First-principles data

When a neutral W-on-Ta antisite (site 1 of 3) in Ta3NbW2Ru2 (Pmm2) (32-atom cell, from the pure elements) is calculated with PBEsol, the formation enthalpy is 0.84 eV.
When the (010) surface of Cu2SnS3 (Imm2) (11.4 Å film) is calculated with PBEsol, the mean density of states in a window of roughly ±0.2 eV centred on EF is 0.039 states/eV per atom.
We ran PBEsol on SnGa₂CdO₆ (C2/c) and found that its bulk modulus is 122 GPa.
When the Au_Ca× defect in AlAuCa (Pnma) (24-atom host supercell, chemical potentials taken from the elemental phases) is calculated with HSE06 (remark: doubtful: it includes the strain energy of another functional's geometry), the formation enthalpy is 1.31 eV.
We ran r2SCAN on the (10-10) surface of Pb5CdS6 (P-3m1) (10.7 Å film) and found that its E_vac − E_VBM is 5.03 eV.
When the (110) surface of Y3AgZn2 (P4/mmm) (5.0 Å film) is calculated with r2SCAN, the mean density of states in a window of roughly ±0.2 eV centred on EF is 1.237 states/eV per atom.
We ran RS-DDH+SOC on ScSbS₃ (P2₁/m) and found that its calculated band gap is 1.38 eV.
We ran PBEsol on the N_C defect (site 3 of 5) in Ti₂WSi₂C₅ (R3m) (1/20 substitution) and found that its mean density of states in a window of roughly ±0.4 eV centred on EF is 0.289 states/eV per atom.
We ran r2SCAN on InGaAl2P4 (I-42m) and found that its V/N is 21.6 Å³ per atom.
When HgIn₄Te₃ (P2/c) is calculated with PET-OMAD-S (machine-learned potential), the shear modulus (VRH average) is 13.45 GPa, the Young's modulus E in the Hill approximation is 36.36 GPa, the isotropic Poisson ratio (VRH) is 0.351, the longitudinal wave velocity of the polycrystalline aggregate is 2.784 km s⁻¹, the polycrystalline transverse sound velocity is 1.333 km s⁻¹ and the Debye temperature from elastic constants is 146.0 K.
When LaAlGe (P63/mmc) is calculated with r2SCAN, the mean density of states in a window of roughly ±0.4 eV centred on EF is 0.404 states/eV per atom.
When the C_N defect (site 1 of 2) in Zr₄N₃ (P1̄) (1/12 substitution) is calculated with vdW-DF3-opt1, the mean density of states in a window of roughly ±0.4 eV centred on EF is 0.376 states/eV per atom.
We ran PET-OMAD-S (machine-learned potential) on Zn₂Rh₃Mo (P4/mmm) and found that its bulk modulus is 210 GPa.
When the Vac_Sr× defect in CuSrSi₃ (I4mm) (periodic cell with 25 atoms) is calculated with r2SCAN, the mean density of states in a window of roughly ±0.4 eV centred on EF is 0.270 states/eV per atom.
When PtCa₂P (010) (Amm2) (thickness t = 8.6 Å) is calculated with LDA (remark: doubtful), the workfunction is 2.42 eV.
When the (001) surface of Hf2IrPd (C2/m) (6.6 Å film) is calculated with r2SCAN, the average nearest-neighbour interatomic distance is 2.690 angstrom, the film thickness measured between the outermost atomic centers is 6.038 angstrom and the shortest nearest-neighbor distance is 2.648 angstrom.
We ran PBEsol on NiCoCaSi₂ (I4̄m2) and found that its lowest optical-branch frequency at the BZ center (negative for an imaginary mode) is 195.3 cm⁻¹.
When HgZn₃Cd₄Se₄Te₄ (Cm) is calculated with HSE06 (remark: doubtful: it includes the strain energy of another functional's geometry), the excess enthalpy over a mechanical mixture of R3m CdZnSeTe and R3m CdHgSeTe is -3.358 meV atom⁻¹.
We ran HISS on a 2D sheet of SnVHf₂S₈ (P2/m) (2-layer) and found that its calculated band gap is 1.27 eV.
We ran r2SCAN on the Si_Mo defect in MoN (P3m1) (1/18 substitution) and found that its lattice parameter a is 2.858 angstrom, its c is 2.827 angstrom, its mean dopant-site bond length (CN = 6) is 2.044 angstrom and its change in average atomic volume is -0.752 %.
When the Heᵢ× defect in WMnBaO₆ (P312) (periodic cell with 27 atoms) is calculated with WC, the total magnetic moment per cell is 9 μB and the maximum atom-resolved spin moment is 2.670 μB.
When the (110) surface of Ti4TaAl5 (P4/mmm) (5.9 Å film) is calculated with r2SCAN+SOC, the mean density of states in a window of roughly ±0.2 eV centred on EF is 0.970 states/eV per atom.
We ran HSE06 on the Vac_Tl× defect in PdTl₂Br₄ (P4/mmm) (28-atom host supercell, chemical potentials taken from the elemental phases) (remark: doubtful: it includes the strain energy of another functional's geometry) and found that its formation enthalpy is 2.75 eV.
We ran r2SCAN on the P_S defect in CoTeS₂ (R3̄m) (7.14% P substitution) and found that its lattice parameter a is 3.419 angstrom, its c is 22.92 angstrom, its mean dopant-site bond length (CN = 3) is 2.207 angstrom and its change in average atomic volume is 0.862 %.